Calculated properties

r2SCAN+rVV10//rev-vdW-DF2 gives the reaction Ir(cod)(Cp)* + O* → Ir(Cp)* + cyclo[CH(O)CH2CH2CHCHCH2CH2CH]* on Ir(100) (cod: 1,5-cyclooctadiene) (remark: this method puts whole depositions too far uphill) a ΔEr (each adsorbed species calculated separately) of -3.22 eV.

ωB97M-V//r2SCAN+rVV10 gives the reaction Sc* + 3 F* + 3 Hacnac(g) → Sc vacancy + Sc(acnac)3(g) + 3 HF(g) (acnac = 4-iminopent-2-en-2-olate) at a top Sc atom (originally bonded to 5 F) on ScF3(100) at its fivefold site (1.62 nm² cell) (remark: r2SCAN+rVV10 missed its lab check on which materials etch; includes a rearrangement of the surface; the vacancy's form may be peculiar to r2SCAN+rVV10) an overall reaction energy per atom removed of 4.92 eV.

PBEsol ΔSCF on r2SCAN+rVV10 geometries gives a C atom (in CH3; bonded to 3 H, and to C of the surface) of reacted AlMe2Cl (split into CH3AlCl (on O) and C2H6 (with CH3 from the slab, with no bond to the surface)) on low-cristobalite SiO2(101) covered with OCH3 at an areal density of 4.9 nm⁻² (surface coverage 0.61 nm⁻²) (remark: its lab check passed, but had no case like this; other products may be lower) a C 1s binding energy (referenced to the vacuum level of the adsorbate-free surface, calibrated to one measured line) of 289.00 eV.

r2SCAN molecular dynamics predicts that the recoil ejection of Cl from the surface of (100) surface of TiN, initially bare, where 2.8 N per nm² are each replaced by 3 Cl (outward normal impulse on the chlorine atom, bound to the surface via 3 titanium neighbors and recessed 1.02 Å from the highest atom, 0.71 nm² simulation cell at 0 K) (remark: not checked against measurements) has an estimated outward translational energy of the desorbed Cl atom after a recoil of 5.368 eV of 0.27 eV and an estimated outward translational energy of the desorbed Cl atom after a recoil of 7.084 eV of 2.01 eV.

r²SCAN gives Ni-Si divacancy in NiSi2 (space group Fm-3m) (remark: not checked against measurements; an unusually large prefactor, for which the harmonic approximation is untested) an effective attempt frequency ν* from the Vineyard formula of 2700 THz.

r²SCAN gives an O atom (bonded to 1 Ga and 3 Zn; 2.92 Å from the defect) at interstitial H (charge -1; as H on metal; nearest metals Zn at 1.6 Å, Ga at 1.8 Å, Zn at 2.9 Å, Ga at 3.0 Å and Ga at 3.3 Å) in amorphous In-Ga-Zn oxide (In:Ga:Zn = 1:1:2) (remark: such values missed their lab check; a learned potential made the glass; usually not the lowest form at this charge; includes a lasting rearrangement of the glass) a nuclear quadrupole coupling constant C_Q of ¹⁷O of -2.23 MHz and an asymmetry ηQ of the quadrupole coupling tensor of 0.23.

r²SCAN predicts that interstitial He at the core of the basal 90° Shockley partial dislocation with Si core atoms in CSi (space group P63mc, hexagonal) (4H polytype, Burgers vector 1/3⟨1-100⟩, line along ⟨11-20⟩, glide plane (0001), core structure: glide set, with the double-period reconstruction, one defect per 12.3 Å of line) (remark: this method missed its lab check in Si) has a binding energy to the dislocation (positive = attractive) at a Fermi level 0.48 eV above the VBM of 0.59 eV and a binding energy to the dislocation (positive = attractive) at a Fermi level 2.4 eV above the VBM of 0.59 eV.

binary-encounter-Bethe (BEB) theory on G0W0 levels//ωB97X-D3(BJ) predicts that gaseous Mo(iPrCp)2H2 (name: dihydridobis(isopropylcyclopentadienyl)molybdenum) (remark: not checked against measurements) has a Maxwellian-averaged ionization rate coefficient at an electron temperature of 2 eV of 3.1e-15 m³/s, a Maxwellian-averaged ionization rate coefficient at an electron temperature of 3 eV of 1.7e-14 m³/s, a Maxwellian-averaged ionization rate coefficient at an electron temperature of 5 eV of 8.7e-14 m³/s and a Maxwellian-averaged ionization rate coefficient at an electron temperature of 10 eV of 3.9e-13 m³/s.

HSE06 predicts that substitutional gold on the yttrium site (AuY) in Al3N4Y (space group Cm, monoclinic) (chemically ordered alloy) has a shortest Au–N separation, defect charge +2 of 2.01 Å, a magnitude of the Au displacement from its lattice site for defect charge +2 of 0.90 Å, a shortest Au–N separation, defect charge 0 of 2.10 Å, a magnitude of the Au displacement from its lattice site for defect charge 0 of 0.18 Å, a shortest Au–N separation, defect charge -1 of 2.08 Å and a magnitude of the Au displacement from its lattice site for defect charge -1 of 0.44 Å.

transition-state theory with Eckart tunneling on ωB97M-V//ωB97X-D3(BJ) gives gas-phase abstraction from IrH(CO)4 by atomic oxygen to form Ir(CO)4 and OH (remark: not checked against measurements; overstated, as the saddle lies below the reactants; strong spin-orbit coupling is left out) a decadic logarithm of the reaction rate constant in cm³ per molecule per second at 100 °C in the high-pressure limit of -11.3, a decadic logarithm of the reaction rate constant in cm³ per molecule per second at 200 °C in the high-pressure limit of -11.3, a decadic logarithm of the reaction rate constant in cm³ per molecule per second at 300 °C in the high-pressure limit of -11.3 and a decadic logarithm of the reaction rate constant in cm³ per molecule per second at 400 °C in the high-pressure limit of -11.3.

r2SCAN+rVV10 gives non-polar orthorhombic (Pbcn) HfO2 with In on 6.25% of the cation sites and compensating vacancies on 1.56% of the O sites (clamped to the polar phase's (001) plane at -2% biaxial strain, in its own lowest orientation, one quasi-random Hf30In2O63 cell) an effective CN of In of 5.4, an average bond distance of In to its bonded neighbors of 2.127 Å, an effective CN of Hf of 5.7, an average bond distance of Hf to its bonded neighbors of 2.072 Å, an effective CN of O of 2.9 and an average bond distance of O to its bonded neighbors of 2.076 Å.

r²SCAN predicts that a free-standing 1.94 nm thick (10-10) film of Al3Ir (space group P63/mmc) (16 atomic layers, both faces Al-terminated) (remark: not checked against measurements; partly reconstructed from the ideal cut) has an excess energy with respect to bulk at 0 K with metallic aluminum as the reference for surplus atoms of 0.143 eV per atom and an E_excess/A_nominal at 0 K (surplus atoms vs. metallic Al) of 1.45 J/m2.

r2SCAN+rVV10 predicts that the reaction Zn-O + NH3 → Zn-NH2 + H-O of one molecule with one Zn-O bond in amorphous ZnSnO3 (at one 1.92 Å bond picked for a low transition state, with the attacked Zn bonded to 4 O, and the leaving O to 2 Zn and 1 Sn at angles of 123° and 125° to the bond) (remark: a learned potential made the glass; other bonds change too; rough, as the saddle's unstable mode wasn't resolved; the attacked bond doesn't fully break) has a ZPE of the transition state minus that of the free gas and the empty glass of 0.11 eV.

r²SCAN gives the phosphorus–calcium complex (PN–CaGa) in alpha-GaN (M_tot = 1 μ_B at q = 0, M_tot = 0 μ_B at q = -1) (remark: the pair isn't bound at some charges; such values missed their lab check) a Franck–Condon shift dFC in charge state 0, from the geometry of charge state -1 of 0.39 eV, a Huang–Rhys factor in charge state 0, starting from the geometry of charge state -1 of 12, an effective phonon energy at charge 0, 0/-1 configuration coordinate of 25 meV, a Franck–Condon shift dFC in charge state -1, from the geometry of charge state 0 of 0.50 eV, a Huang–Rhys factor in charge state -1, starting from the geometry of charge state 0 of 15 and an effective phonon energy at charge -1, 0/-1 configuration coordinate of 27 meV.

PBE0-D3(BJ)/SMD//B3LYP-D4 gives H3PO4-induced Si–O scission of SiF3-OSi(NH2)3 (SiON cluster model) in water (associative attack at 1 molar etchant, with 3 more water molecules included explicitly) (remark: this method missed its lab check) a ΔG_TS4 relative to the sum of the isolated reactants (H transfer, T = 25 °C) of -8.7 kJ mol⁻¹, a Gibbs free energy of the fourth intermediate (adduct) relative to the separated reactants at 25 °C of -11.7 kJ mol⁻¹, a Gibbs free energy of the fifth transition state (Si–O bond cleavage) relative to the separated reactants at 25 °C of -6.2 kJ mol⁻¹ and a ΔG of the product complex vs. separated reactants (25 °C) of -31.7 kJ mol⁻¹.

HSE06 gives the vacancy–boron complex (VN–BAl) in wurtzite AlN (M_tot = 1 μ_B at q = +2, M_tot = 0 μ_B at q = +1) (remark: such energies were too low in their lab check) a vertical emission energy for radiative electron capture at charge state +2 of 2.95 eV, a vertical photoionization energy for electron emission from charge state +1 of 5.27 eV, a vertical transition energy for radiative hole capture, initial charge state +1 of 0.32 eV and an E_abs for hole photoemission to the valence band from q = +2 (vertical) of 2.64 eV.

r²SCAN gives a Zn atom (neighbours O at 1.86, 2.07 and 2.14 Å; H at 1.61 Å; nearest metal Ga at 2.77 Å; 1.61 Å from the defect) at interstitial H (charge -1; as H on metal; nearest metals Zn at 1.6 Å, Zn at 1.8 Å, Zn at 3.1 Å, Zn at 3.2 Å and Ga at 3.3 Å) in amorphous ternary oxide containing gallium and zinc in a mole ratio of 1 to 5 (remark: not checked against measurements; a learned potential made the glass; usually not the lowest form at this charge; without the cell's charged background, about 0.2 eV higher per unit of positive charge; with the core hole its sign may differ) a Zn 1s binding energy shift in the initial-state approximation, relative to the Zn mean in the pristine film of 0.21 eV and an initial-state Zn 1s core-level shift (CLS) from the same atom's binding energy in the pristine structure of -0.08 eV.

ωB97X-D3(BJ) gives the gas-phase ligand exchange Rh(acac)(cod) + SiH3N(CH3)2 → Rh(N(CH3)2)(cod) + SiH3OC(CH3)(CHC(CH3)(O)) (acac: acetylacetonate, cod: 1,5-cyclooctadiene) an entropy change of the reaction at 298 K and 1 bar of 14.6 J/(mol K) and a zero-point energy correction to the reaction enthalpy of -3.8 kJ mol⁻¹.

HSE06 on r2SCAN+rVV10 geometries gives substoichiometric polar Pca2_1 ZrO2 with uncompensated oxygen vacancies occupying 1.56% of the O sublattice (film normal (111), -2% biaxial strain, Zr32O63 supercell, collective polarization reversal through the tetragonal phase) a theoretical energy gap (at the transition state) of 2.3 eV.

r²SCAN gives Hf on Rh's site in RhSi (space group Pnma) a Bader charge on Hf of 1.64 e, a μ(Hf) of 0 μB, a relaxation volume ΔV_rel of 9.9 Å3, a closest Hf-Si contact of 2.62 Å and a closest Hf-Rh contact of 2.78 Å.

HSE06 ΔSCF on r2SCAN+rVV10 geometries predicts that a surface Hf atom (bonded to 3 O and 4 F, and to O of the adsorbate; 2.1 Å below the adsorbate-free surface's top heavy atom) beside intact adsorbed EtCOOH on HfO2(-111) (monoclinic, fluorinated, F coverage 18.3 nm⁻²) (surface coverage 0.76 nm⁻²) (remark: its lab check passed, but had no case like this; the surface is metastable, as it has a lower form; its calibration, in a metal, may not carry over; a bond of the surface opens; less sure for a transition metal in a compound) has a Hf 4f7/2 binding energy (referenced to the vacuum level of the adsorbate-free surface, calibrated to one measured line) of 25.01 eV.

RPBE on r2SCAN geometries predicts that substitutional magnesium on the titanium site (MgTi) in SiTi (space group Pnma, orthorhombic) (remark: not checked against measurements) has a dissolution energy of Mg with elemental bulk Mg and Ti as reference states of 2.26 eV.

r2SCAN ΔSCF on HSE06 geometries predicts that a Ga atom (bonded to 3 O at 1.88 to 2.08 Å and 1 Ga at 2.61 Å; 1.5 Å from the defect's centre; 0.7 Å into the β-Ga2O3 from the interface) at an O vacancy (charge 0; 0.8 Å into the β-Ga2O3 from the interface) in a stack of amorphous Al2O3 film on a β-Ga2O3(-201) substrate (remark: atoms' shifts narrowly missed their lab check; one small model of the interface; the glass has partly ordered) has a Ga 2p core-level shift relative to the mean line in defect-free β-Ga2O3 of -0.60 eV.

r2SCAN+rVV10 gives a substrate-free ultrathin film of anatase-type TiO2 (parent space group I41/amd, (101) orientation, 6 cation layers) (bare 2×1 supercell of 39 Å² with 1 Ge substituting for Ti, dopants at mid-film) (remark: not checked against measurements) an avg. effective CN of Ge of 6.0, a mean Ge–ligand bond length of 1.891 Å, an average q_Bader(Ge) of 2.57 e and an average change in the vectors between bonded atoms far from any dopant of 0.01 Å.